Calculated properties

Within r2SCAN+rVV10, a C atom (bonded to 2 N, and to Zr of the surface) of intact adsorbed 1,3-dimethylimidazol-2-ylidene on hydroxylated (1̄11) surface of monoclinic ZrO₂ with 4.5 bridging OH groups per nm² (surface coverage 0.75 nm⁻²) (remark: a bond of the surface opens) is found to have a length of the shortest carbon–nitrogen bond of 1.36 Å, a max. C-N bond distance of 1.37 Å, a d(C–Zr_surf) of 2.49 Å and a height z (z = 0 at the top heavy atom of the adsorbate-free surface) of 1.3 Å.
Within r2SCAN+rVV10, the band of the C-H stretch of CH3 bonded to N (the lower in wavenumber of 2 such; 2 modes per cell) at the reacting site before the step NMe2* → MeN=CH2* + H* (earlier: NMe2 is adsorbed alone) on bare molybdenum (110) substrate (A_cell = 1.1 nm²) (remark: not checked against measurements) is found to have an IR band intensity per simulation cell (electric field along the surface normal) of 13 km/mol.
the reaction BH₃* + Cl* → BH₂* + HCl* on the W(110) surface was studied in rev-vdW-DF2 (remark: this method missed its lab check), where its transition-state energy relative to the separately adsorbed reactants equals 2.32 eV.
Within LDA + Kubo-Greenwood on PBEsol geometries, randomly distributed Mo_Ni substitutional defects in NiSi (Pnma) (6% of Ni sites, equivalent to 3.1 per 100 total lattice sites, no thermal vibrations, isotropic average) (remark: a cell changed shape, which a film might not allow) is found to have a ρ_0 of 77.0 uOhm cm and a ρ_res/c (c = defect concentration) of 25 μΩ cm per % of sites.
Within r2SCAN+rVV10, a single Co adatom on Pd(1 ML, pseudomorphic)/Cu(111) (remark: a lower site may have been missed; the adatom is metastable, as it's lower once it enters or rearranges the surface; the adatom is partly embedded, or the surface buckles under it; the added element's arrangement is assumed) is found to have an energy change for site exchange with a surface atom of -0.550 eV.
gaseous SnMeF (name: fluoro(methyl)tin) was studied in binary-encounter-Bethe (BEB) theory on G0W0 levels//ωB97X-D3(BJ) (remark: not checked against measurements), where its electron-impact ionisation rate coefficient for Maxwellian electrons at kT = 2 eV equals 3.1e-16 m³/s, its electron-impact ionisation rate coefficient for Maxwellian electrons at kT = 3 eV equals 2.2e-15 m³/s, its electron-impact ionisation rate coefficient for Maxwellian electrons at kT = 5 eV equals 1.3e-14 m³/s and its electron-impact ionisation rate coefficient for Maxwellian electrons at kT = 10 eV equals 6.2e-14 m³/s.
Within HSE06, an In dangling bond (backed by two P and one O) near the interface of HfO2 on In-terminated InP(001) (0.9 Å into the InP from interface 2, the lower cation-terminated (001) face of InP against HfO2, total charge +1, reaction: In-H → bare In + H in a nearby bond) (remark: one path at one site in one model; an end point may not be fully relaxed; more than one step, with one saddle converged; not checked against measurements) is found to have a transition-state total energy relative to the neutral passivated site plus a hole at the InP valence-band edge of 0.14 eV.
An O atom (of a hydroxyl; neighbours Ga at 1.86 Å (which has 5 O), Ga at 1.96 Å (6 O); H at 1.014 Å; 1.01 Å from the defect) at an O vacancy holding two H (charge +2; as one H on metal and a hydroxyl; the missing O was bonded to 1 In and 2 Ga; nearest metals Ga at 1.8 Å, Ga at 2.0 Å, In at 2.6 Å, In at 3.3 Å and In at 3.3 Å) in In-Ga-O in the amorphous phase (In:Ga at. ratio 2:1) was studied in r2SCAN ΔSCF (remark: a learned potential made the glass; includes a lasting rearrangement of the glass; without the cell's charged background, about 0.2 eV higher per unit of positive charge), where its ΔE_B(O 1s) with respect to the pristine-film O average equals 1.29 eV.
Within optB88-vdW//rev-vdW-DF2, scission of TiCl* into Ti* and Cl* on a Ti₅Si₃(0001) surface exposing both Si and Ti (remark: the same calculation in rev-vdW-DF2 missed its lab check) is found to have a forward activation barrier from the adsorbed reactant of 0.46 eV.
Ga-substituted wurtzite Zn₀.₆₇Mg₀.₃₃O (cation-site fraction 8.33%) with compensating cation vacancies (cation-site fraction 4.17%) (unstressed, one Zn₂₆Mg₁₆Ga₄O₄₈ SQS, uniform polarity inversion across the flat-layer hexagonal state) was studied in r2SCAN+rVV10 (remark: not checked against measurements), where its energy barrier to polarisation reversal, ΔE_b equals 27.9 meV per formula unit and its energy offset of the reversed-polarization state from the starting state, without dopant migration equals 17.6 meV per formula unit.
the vapor-phase conversion of SiH₃N(CH₃)₂ and SiF₄ into SiH₂FN(CH₃)₂ and SiHF₃ by exchange of ligands was studied in PW6B95-D3(BJ)//ωB97X-D3(BJ) (remark: not checked against measurements), where its activation enthalpy at 298 K relative to the separated reactants on the singlet surface equals 120.0 kJ/mol.
Within rev-vdW-DF2, the reaction Rh(Cp)* → Rh(cyclo[CCHCHCHCH])* + H* on Al/Rh-terminated RhAl(110) precovered with 2.0 Al(CH3) per nm² (lateral cell area: 1.01 nm²) (remark: this method missed its lab check on clean surfaces' barriers) is found to have a forward activation barrier from the adsorbed reactant of 1.11 eV and a difference in gas-referenced transition-state energy between the covered and clean surfaces (covered − clean) of -1.17 eV.
The recoil ejection of GeHSiF3 from the surface of Si₀.₅Ge₀.₅(100)(2×1) with one H at each end of every dimer, after taking up 3.3 × 10¹⁴ HF/cm² (1.22 nm² cell, 0 K, one simulation of a 6.279 eV kick along the outward normal to the whole GeHSiF₃ unit, which is anchored by 2 Ge-Ge bonds and whose Ge sits 3.13 Å below the top atom) was studied in r2SCAN molecular dynamics, where its GeHSiF₃ center-of-mass kinetic energy along the surface normal at 316.3 fs equals 0.23 eV.
Ge–Ge bond cleavage by water in the Ge cluster model GeH₂(GeH₃)-GeH₃ in the aqueous phase (no additional explicit H2O molecules, 1 mol/L etchant, direct route without an adduct) was studied in PBE0-D3(BJ)/SMD//B3LYP-D4 (remark: this method missed its lab check), where its Gibbs free energy of the reactant complex relative to the separated reactants at 25 °C equals 10.0 kJ/mol, its relative free energy of the transition state with respect to the separated reactants, Ge-O forms, Ge-Ge breaks and H transfers, 25 °C equals 195.7 kJ/mol and its ΔG of the product complex vs. separated reactants (25 °C) equals 41.7 kJ/mol.
Within r2SCAN with HSE06 band edges, a Ni interstitial defect in Al₇BN₈ (Cm) (ordered alloy) (remark: a lower state may be missing; such peaks were too low in GaN) is found to have an emission peak energy for radiative electron capture in charge state +1 of 1.98 eV.
The band of the rock of CH3 bonded to Si (mixed with the antisymmetric Si-C stretch of CH3 bonded to Si; the 3rd highest in wavenumber of 3 such; 2 modes per cell) at the reacting site before the step O-SiMe3* + AlMe3 → O-AlMe2* + SiMe4 (earlier: SiMe3(NMe2) binds at O-H and loses NMe2 as HNMe2) on hydroxylated α-Al2O3(0001), with 15.3 bridging OH per nm² (1.4 nm² cell) was studied in rev-vdW-DF2 (remark: such values missed their lab check in r2SCAN+rVV10), where its intensity-weighted mean harmonic frequency equals 647 cm^-1.